First-principles data

r²SCAN predicts that the P interstitial in Ba₂Pd₉Sb₃ in C2/c has an interstitial phosphorus binding energy of 0.38 eV, a lattice volume expansion due to a single phosphorus interstitial of 19.5 Å^3 and a difference in total cell magnetic moment (with minus without one interstitial P atom) of 0.00 μ_B. r²SCAN+rVV10 predicts that the P interstitial in Hg₂ZnTe₃ in Cc has an interstitial phosphorus binding energy of -2.45 eV and a lattice volume expansion due to a single phosphorus interstitial of 26.9 Å^3. r²SCAN predicts that interstitial P in Ca5Ni2Sb in I4/mcm (remark: with one Ni atom pushed out of its site, with the framework broken) has an interstitial phosphorus binding energy of 3.08 eV. r²SCAN gives interstitial P in Sc3Zr5N8 in R-3m (remark: with one N atom pushed out of its site) an interstitial phosphorus binding energy of -5.50 eV and a lattice volume expansion due to a single phosphorus interstitial of 21.6 Å^3. r²SCAN predicts that the P interstitial in Ti₄GaN₂ in Cmcm (remark: with one N atom pushed out of its site) has an interstitial phosphorus binding energy of -3.42 eV and a lattice volume expansion due to a single phosphorus interstitial of 19.9 Å^3. r²SCAN predicts that the P interstitial in BaPtSi₂ in Pmmn has an interstitial phosphorus binding energy of -1.07 eV, a lattice volume expansion due to a single phosphorus interstitial of 22.0 Å^3 and a difference in total cell magnetic moment (with minus without one interstitial P atom) of 0.00 μ_B. r²SCAN predicts that the P interstitial in Ti₆N in P-31m has an interstitial phosphorus binding energy of 1.36 eV, a lattice volume expansion due to a single phosphorus interstitial of 17.9 Å^3 and a difference in total cell magnetic moment (with minus without one interstitial P atom) of 0.00 μ_B. r²SCAN gives the P interstitial in In₂AlN₃ in Cmc2₁ an interstitial phosphorus binding energy of -4.45 eV, a lattice volume expansion due to a single phosphorus interstitial of 21.2 Å^3 and a difference in total cell magnetic moment (with minus without one interstitial P atom) of 1 μ_B. r²SCAN gives interstitial P in BaNb7O9 in P4/mmm an interstitial phosphorus binding energy of -2.15 eV, a lattice volume expansion due to a single phosphorus interstitial of 19.1 Å^3 and a difference in total cell magnetic moment (with minus without one interstitial P atom) of 0.44 μ_B. r²SCAN gives the P interstitial in Ta₆S in P-1 an interstitial phosphorus binding energy of 0.98 eV, a lattice volume expansion due to a single phosphorus interstitial of 14.3 Å^3 and a difference in total cell magnetic moment (with minus without one interstitial P atom) of 0.00 μ_B. r²SCAN predicts that interstitial P in Sc5S7 in C2/m has an interstitial phosphorus binding energy of -2.08 eV, a lattice volume expansion due to a single phosphorus interstitial of 26.5 Å^3 and a difference in total cell magnetic moment (with minus without one interstitial P atom) of 0.00 μ_B. r²SCAN gives the P interstitial in ordered Ta₀.₄Nb₀.₆ in Fmmm (remark: sensitive to the k-mesh) an interstitial phosphorus binding energy of 0.77 eV. r²SCAN gives the P interstitial in NiPtSi₂ in P2₁/m (remark: with the framework broken) an interstitial phosphorus binding energy of -2.16 eV. r²SCAN gives interstitial P in TiIrO4 in Cmmm (remark: with the framework broken) an interstitial phosphorus binding energy of 1.54 eV. r²SCAN gives the P interstitial in Sm₂TmSi₂ in P4/mbm (remark: 4f moments left out) an interstitial phosphorus binding energy of 2.02 eV, a lattice volume expansion due to a single phosphorus interstitial of 18.3 Å^3 and a difference in total cell magnetic moment (with minus without one interstitial P atom) of -0.31 μ_B. r²SCAN gives the P interstitial in Y₄ZnSi₃ in Pmm2 an interstitial phosphorus binding energy of 0.63 eV, a lattice volume expansion due to a single phosphorus interstitial of 15.3 Å^3 and a difference in total cell magnetic moment (with minus without one interstitial P atom) of 0.12 μ_B. r²SCAN gives the P interstitial in Hf₂AuN in P6₃/mmc an interstitial phosphorus binding energy of 0.89 eV, a lattice volume expansion due to a single phosphorus interstitial of 8.0 Å^3 and a difference in total cell magnetic moment (with minus without one interstitial P atom) of 0.00 μ_B. r²SCAN predicts that the P interstitial in Zr₄N in Cmce has an interstitial phosphorus binding energy of 2.21 eV, a lattice volume expansion due to a single phosphorus interstitial of 17.4 Å^3 and a difference in total cell magnetic moment (with minus without one interstitial P atom) of 0.00 μ_B. r²SCAN gives interstitial P in CaGd4O7 in P-1 an interstitial phosphorus binding energy of -3.12 eV, a lattice volume expansion due to a single phosphorus interstitial of 13.3 Å^3 and a difference in total cell magnetic moment (with minus without one interstitial P atom) of -1 μ_B. r²SCAN gives the P interstitial in Sr₂RhO₃ in Immm (remark: may include the filling of a band) an interstitial phosphorus binding energy of -1.38 eV.